First-principles data

Q: What does DD-r2SCAN give for a substitutional yttrium impurity at the hafnium site paired with a substitutional phosphorus impurity at the silicon site in hafnium(IV) silicate (HfSiO₄) (space group I4₁/amd) (in its lowest form at each charge) (remark: not checked against measurements)?
A: The relaxation volume of the defect with charge +1, electron chemical potential at the VBM is 8.1 Å3 and the relaxation volume ΔV_rel of the +1 charge state, Fermi energy at the conduction band edge is 12.0 Å3.

Task: estimate the HSE06 on r2SCAN geometries result for an O atom (bonded to 1 In, 1 Ga and 2 Zn; 3.75 Å from the defect) at an O vacancy (charge 0; the missing O was bonded to 2 In and 1 Zn; nearest metals In at 1.7 Å, In at 1.9 Å, Zn at 2.0 Å, Zn at 2.9 Å and Ga at 3.6 Å) in amorphous In-Ga-Zn oxide (In:Ga:Zn = 2:1:2) (remark: such values missed their lab check; a learned potential made the glass).
Answer: C_Q(¹⁷O) -1.42 MHz

Task: estimate the HSE06 result for interstitial H near the interface of HfO2 on Ga-terminated GaAs(001) (2.5 Å into the GaAs from interface 2, the lower cation-terminated (001) face of GaAs against HfO2, bonded to 1 As at charge +1, bonded to 1 Ga at charge -1) (remark: one site in one model; this method missed its lab check).
Answer: isotropic part of the 75As hyperfine tensor at the atom with the largest spin, charge state 0 80.5 MHz

Task: estimate the HSE06 on r2SCAN geometries result for an O atom (bonded to 3 Ga; 3.05 Å from the defect) at an O vacancy holding one H (charge -1; as H on metal; the missing O was bonded to 3 Ga; nearest metals Ga at 1.8 Å, Ga at 1.8 Å, Ga at 2.0 Å, Ga at 3.3 Å and Ga at 3.6 Å) in amorphous indium gallium oxide with an atomic In:Ga ratio of 1:5 (remark: such values missed their lab check; a learned potential made the glass; metals trap two of the electrons, and in HSE06 such forms are almost never as stable as charge +1).
Answer: C_Q(¹⁷O) 6.94 MHz

Task: estimate the transition-state theory on r2SCAN+rVV10 result for a single Ir atom adsorbed at a close-packed step of Ag(100) (remark: this method missed its lab check on barriers; the adatom is metastable, as it's lower once it enters or rearranges the surface; the prefactor is assumed, and may be tenfold off).
Answer: exchange rate per path for step descent at 25 °C 1.3e+08 s⁻¹, exchange rate per path for step descent at 100 °C 1e+09 s⁻¹, exchange rate per path for step descent at 250 °C 1e+10 s⁻¹ and exchange rate per path for step descent at 400 °C 3.8e+10 s⁻¹

Task: estimate the rev-vdW-DF2 result for the band of the bend of SiH bonded to three Ru (2 modes per cell) at the reacting site before the step SiH2* → SiH* + H* (earlier: SiH4 dissociates at its bond to H, then the fragment gives H to the face) on clean Ru(0001) surface (1.0 nm² cell) (remark: not checked against measurements; one H had left the Si atom beforehand, which the equation doesn't show).
Answer: infrared intensity I_⊥ (per cell, field perpendicular to the surface plane) 0.0 km/mol

Q: What does PBEsol ΔSCF on r2SCAN+rVV10 geometries give for a Cl atom (bonded to 4 Ta of the surface; one of 2 alike) of the adsorbed product of the step TiCl3* → TiCl2* + Cl* (earlier: TiCl4 dissociates at its bond to Cl) on clean Ta(110) surface (coverage 0.81 per nm²) (remark: not checked against measurements; may be in another magnetic state; the product may have lower forms)?
A: The ΔBE(Cl 2p3/2) vs. Cl bonded to Ti in TiCl₄(g) (adsorbate-free surface work function Φ added) is -1.23 eV.

Task: estimate the LAK with a full core hole on r2SCAN geometries result for an O atom (neighbours Ga at 1.92 Å (which has 4 O), In at 2.16 Å (4 O), In at 2.37 Å (6 O), Zn at 2.37 Å (4 O); 2.19 Å from the defect) at an O vacancy (charge +2; the missing O was bonded to 1 In and 2 Ga; nearest metals Ga at 1.9 Å, Ga at 2.0 Å, In at 2.6 Å, In at 3.0 Å and Zn at 3.5 Å) in InGaZnO₄ in a low-density amorphous state at 5.24 g/cm³ (1 eV broadening, energy scale calibrated to ZnO's measured peak) (remark: such values missed their lab check; a learned potential made the glass).
Answer: photon energy at which the O K-edge absorption cross section first reaches 0.25 Mb 531.39 eV, O K-edge XAS centroid (528–548 eV) 537.89 eV, O K-edge XANES peak energy (peak 1 of 2) 532.5 eV and O K-edge XAS peak position (peak 2 of 2) 540.8 eV

Task: estimate the rev-vdW-DF2 on r2SCAN+rVV10 geometries result for the reaction Ge-Se + HCl → Ge-Cl + H-Se of one molecule with one Ge-Se bond in amorphous-phase GeSe₂ (lowest found in a search over such bonds) (remark: the same calculation in r2SCAN+rVV10 missed its lab check on reaction energies; a learned potential made the glass).
Answer: reaction energy ΔE referenced to the isolated molecule and the bare glass, negative if favorable -0.36 eV

Q: What does r²SCAN give for a Zn atom (bonded to 4 O; 3.35 Å from the defect) at an O vacancy with one H 3.0 Å away (charge -1; as H on metal; the missing O was bonded to 1 Ga and 2 Zn; the metals nearest to the vacant site are Ga at 1.6 Å, Zn at 1.7 Å, Zn at 2.0 Å, Zn at 3.0 Å and Zn at 3.2 Å) in a-In–Ga–Zn–O with cation ratio In:Ga:Zn = 5:1:3 (remark: such values missed their lab check; a learned potential made the glass; it may ionize in a larger cell; metals trap two of the electrons, and in HSE06 such forms are almost never as stable as charge +1)?
A: The zinc-67 quadrupolar coupling C_Q is 16.8 MHz and the EFG asymmetry parameter η is 0.39.

Q: What does HSE06 give for tetragonal (P42/nmc) Hf₀.₅Zr₀.₅O₂:Gd,F with Gd at a cation-site fraction of 12.5% and F at an anion-site fraction of 6.25% (stress-free, one quasi-random Hf14Zr14Gd4O60F4 cell) (remark: the same calculation in r2SCAN+rVV10 missed its lab check; the tetragonal cell is distorted, and is tetragonal only on average)?
A: The mean strain-clamped static permittivity, electronic plus ionic is 44.4, the ε_min^S (static, smallest principal value) is 20.9, the second-largest principal static permittivity at constant strain is 46.5 and the largest principal static relative permittivity ε^S is 65.9.

Task: estimate the r2SCAN+rVV10 result for the band of the antisymmetric Si-C stretch of C bonded to four Si (mixed with the bend of SiH bonded to C and two Si; skeletal bend at C bonded to four Si; one mode per cell) at the reacting site after the step SiH2Cl2(g) → SiHCl2* + H* (at the two atoms of one dimer (bare Si and bare C)) on clean Si(001)-2×1 (2.4 nm² cell) (remark: the product may have lower forms; less sure, as it couples to atoms that were held).
Answer: band position (harmonic approximation) 633 cm^-1